Computed values

perovskite CsCdF3 by PBEsol+D3(BJ) -> median energy of the optical transitions 12.63 eV
W3Pb in Pm-3n, on the lattice of W3Ge by LDA (VWN) -> density of states within about 0.2 eV of the Fermi level 0.525 states/eV per atom
C3H7SbO2 in P-1, triclinic by r2SCAN+D3(BJ) -> density 2.165 g/cm³, mean distance to the nearest neighbour 1.268 Å, lattice constant a 5.544 Å, lattice constant b 7.562 Å, lattice constant c 7.654 Å, mean distance from the Sb site to its 2 nearest neighbours 1.706 Å
Pd9AuSn2 in P4/mmm, tetragonal by HISS -> density of states within about 0.4 eV of the Fermi level 0.368 states/eV per atom
AgCu3Au3In in P-6m2 by WC -> density of states within about 0.2 eV of the Fermi level 0.233 states/eV per atom
SrPdIn3Ga in Cm, -1.5% uniaxial strain along [010] by v2-sregTM -> density of states within about 0.4 eV of the Fermi level 0.393 states/eV per atom
MgTaCu4 in F-43m, cubic by r²SCAN -> density 9.370 g/cm³, mean distance to the nearest neighbour 2.571 Å, lattice constant a 6.880 Å, mean distance from the Ta site to its 16 nearest neighbours 2.884 Å
HfNb2N in P4/nmm, tetragonal by r²SCAN -> shear modulus (Hill average) 59.44 GPa, Young's modulus (Hill average) 162.6 GPa, elastic constant C11 281.9 GPa, elastic constant C12 160.4 GPa, elastic constant C13 161.9 GPa, elastic constant C33 319.1 GPa
ordered Si0.5Ge2.5N4 in Pm, monoclinic by HSE -> mean electron mass 0.30 electron masses
AgCo4MnSe8 in F-43m, cubic by r²SCAN -> net moment 0.3 μB per atom
Sc6Bi2SbS3 in C2/m by PET-OMat-S (machine-learned potential) -> bulk modulus 75 GPa
MgHgZnS3 in P3m1, trigonal by DFT-LDA -> energy of formation -0.9 eV per atom
Cs2TlAlCl6 in Fm-3m, on the lattice of Cs2TlRhCl6 by vdW-DF2 -> bulk modulus 30 GPa
MgPb4Zn2Te7 in Imm2, orthorhombic by r²SCAN -> density 5.689 g/cm³, mean distance to the nearest neighbour 2.896 Å, lattice constant a 4.607 Å, lattice constant b 4.615 Å, lattice constant c 51.53 Å, mean distance from the Pb site to its 4 nearest neighbours 3.130 Å
Na2CdBr4 in Cmmm, orthorhombic by mTASK -> onset of strong absorption (10 per μm) 5.861 eV, reflectance at 589 nm 5.422 %, refractive index at 589 nm 1.607, extinction coefficient at 589 nm 0.000, refractive index at 193 nm 1.986, extinction coefficient at 193 nm 0.329
RbKN6 in I422 by HSE -> calculated smallest direct gap 5.505 eV